DFT results

At the DFT-LDA level, a neutral oxygen vacancy (VO) in cubic Ba2LuNbO6 [Fm-3m] (O-rich growth conditions) shows a formation energy E_f of 6.8 eV.
According to r²SCAN, a neutral Se vacancy in Ba4As2Se [Cc] (Se-rich) has a formation energy E_f of 5.0 eV.
According to r²SCAN, a neutral zinc vacancy (VZn) in triclinic LiCu5Mg3Zn4Al4Se16 [P1] (Zn-rich growth conditions) has a formation energy E_f of 0.7 eV.
According to r²SCAN, a neutral cadmium vacancy (VCd) in triclinic Li18Cd11Sn9SbHS39 [P1] (Cd-rich growth conditions) has a formation energy E_f of 0.4 eV.
At the r²SCAN level, a neutral nitrogen vacancy (VN) in monoclinic Hf5SnN8 [C2/m] (N-rich growth conditions) shows a formation energy E_f of 2.4 eV.
According to r²SCAN, a neutral oxygen vacancy (VO) in triclinic SrMnSiO5 [P-1] (O-rich growth conditions) has a formation energy E_f of 2.5 eV.
At the r²SCAN level, a neutral carbon vacancy (VC) in monoclinic U3Zr2C5 [C2/m] (C-rich growth conditions) shows a formation energy E_f of 1.6 eV.
At the r²SCAN level, a neutral aluminum vacancy (VAl) in triclinic LiNiAlBr6 [P-1] (Al-rich growth conditions) shows a formation energy E_f of 6.2 eV.